| Formula | Space group | System | Functional | Remark | Result |
|---|---|---|---|---|---|
| alpha-quartz SiO2 | P3221, #154 | pair made of oxygen-site nitrogen and silicon-site phosphorus, most stable configuration of each charge state | r2SCAN | not checked against measurements | relaxation volume (charge +1, Fermi level at the valence band top) -7.5 Å³; relaxation volume (charge +1, Fermi level at the conduction band bottom) 7.4 Å³ |
| Ru(0001) at a terrace loading of 4.0 F/nm² | - | etch step *RuF + *F → RuF2(g) (the Ru is an adatom, and takes F from the terrace), A = 1.01 nm² per surface cell | r²SCAN+rVV10 | the open-shell product is less sure | zero-point correction to the reaction energy (to the separated products) -0.03 eV |
| vacancy-compensated Al-doped Pca2₁ HfO2 (Al on 12.5% of cation sites, vacancies on 3.12% of O sites) with the dopants filling adjacent cation planes normal to b in turn | - | 0 GPa, relaxed Hf28Al4O62 supercell, single domain, 1-axis on the long axis, 3-axis on the polarization vector as defined from cubic fluorite | r²SCAN+rVV10 | not checked against measurements | elastic constant C11 356 GPa; elastic constant C22 378 GPa; elastic constant C33 362 GPa; elastic constant C23 122 GPa; elastic constant C13 105 GPa; elastic constant C12 137 GPa |
| reduced-density amorphous InGaZnO4 (ρ = 5.24 g cm⁻³) | - | O atom (bonded to 1 In and 2 Ga; 3.35 Å from the defect) at interstitial H (charge -1; as H on metal; nearest metals Ga at 1.6 Å, In at 2.0 Å, Ga at 2.9 Å, Ga at 3.1 Å and Ga at 3.1 Å) | LAK on r²SCAN geometries | such values missed their lab check; a learned potential made the glass; usually not the lowest form at this charge | quadrupole coupling C_Q of ¹⁷O 3.01 MHz |